According to one-shot HSE06 on r²SCAN+rVV10 orbitals and geometries, a free-standing (101) film of 5 cation layers cut from tetragonal (P42/nmc) HfO2 (indexed on a 3.6 × 3.6 × 5.2 Å cell, with 1 HCl taken up on each face per 45 Å² cell) (remark: this method missed its lab check; sensitive to the arrangement of H; the k-mesh can miss a band edge) has an ionisation energy (from the bulk band edge, mean of both faces) of 8.84 eV.